Computed values

When YSb2O4Cl in P4/mmm is calculated with an optimally tuned hybrid (PBE-based, with a spin-orbit correction), the calculated band gap indirectness (E_dir − Eg) from the optimally tuned hybrid is 0.76 eV.
We ran an optimally tuned hybrid (PBE-based, with a spin-orbit correction) on scheelite YLF and found that its calculated band gap indirectness (E_dir − Eg) from the optimally tuned hybrid is 0.00 eV.
We ran an optimally tuned hybrid (PBE-based, with a spin-orbit correction) on BaYCuTe₃ in Cmcm and found that its calculated band gap indirectness (E_dir − Eg) from the optimally tuned hybrid is 0.41 eV.
We ran an optimally tuned hybrid (PBE-based, with a spin-orbit correction) on TlBaOBr in C2/m and found that its calculated band gap indirectness (E_dir − Eg) from the optimally tuned hybrid is 0.13 eV.
When SnGeO₃ in R3̄ is calculated with an optimally tuned hybrid (PBE-based, with a spin-orbit correction), the calculated band gap indirectness (E_dir − Eg) from the optimally tuned hybrid is 1.39 eV.
We ran an optimally tuned hybrid (PBE-based, with a spin-orbit correction) on Li₃InO₃ in R3̄ and found that its calculated band gap indirectness (E_dir − Eg) from the optimally tuned hybrid is 0.18 eV.
We ran an optimally tuned hybrid (PBE-based, with a spin-orbit correction) on Ac₃SbSe₃ in Cc and found that its calculated band gap indirectness (E_dir − Eg) from the optimally tuned hybrid is 0.00 eV.
When orthorhombic SrSnO3 in Pnma is calculated with an optimally tuned hybrid (PBE-based, with a spin-orbit correction), the calculated band gap indirectness (E_dir − Eg) from the optimally tuned hybrid is 0.04 eV.
When LaTeCl in Pmmn is calculated with an optimally tuned hybrid (PBE-based, with a spin-orbit correction), the calculated band gap indirectness (E_dir − Eg) from the optimally tuned hybrid is 0.19 eV.
When TlAlO₂ in R32 is calculated with an optimally tuned hybrid (PBE-based, with a spin-orbit correction), the calculated band gap indirectness (E_dir − Eg) from the optimally tuned hybrid is 0.31 eV.
We ran an optimally tuned hybrid (PBE-based, with a spin-orbit correction) on yttrium fluorosulfide in P6₃mc and found that its calculated band gap indirectness (E_dir − Eg) from the optimally tuned hybrid is 0.85 eV.
We ran an optimally tuned hybrid (PBE-based, with a spin-orbit correction) on ThSnCl₆ in P6̄ and found that its calculated band gap indirectness (E_dir − Eg) from the optimally tuned hybrid is 0.34 eV.
We ran an optimally tuned hybrid (PBE-based) on portlandite (calcium hydroxide) and found that its calculated band gap indirectness (E_dir − Eg) from the optimally tuned hybrid is 0.00 eV, its short-range HFX fraction αSR (tuned) is 37.5 % and its second central moment of the Wannier function used in the tuning procedure is 1.10 Å².
When TlTaF₆ in R3̄ is calculated with an optimally tuned hybrid (PBE-based, with a spin-orbit correction), the calculated band gap indirectness (E_dir − Eg) from the optimally tuned hybrid is 0.00 eV.
We ran an optimally tuned hybrid (PBE-based, with a spin-orbit correction) on Ac₂Sn₂O₇ in Fd3̄m and found that its calculated band gap indirectness (E_dir − Eg) from the optimally tuned hybrid is 0.00 eV.
We ran an optimally tuned hybrid (PBE-based, with a spin-orbit correction) on BaSrCu₄O₄ in I4̄m2 and found that its calculated band gap indirectness (E_dir − Eg) from the optimally tuned hybrid is 0.07 eV.
When Pb₂PdCl₆ in C2/m is calculated with an optimally tuned hybrid (PBE-based, with a spin-orbit correction), the calculated band gap indirectness (E_dir − Eg) from the optimally tuned hybrid is 0.06 eV.
When PbMgI₄ in C2/m is calculated with an optimally tuned hybrid (PBE-based, with a spin-orbit correction), the calculated band gap indirectness (E_dir − Eg) from the optimally tuned hybrid is 0.22 eV.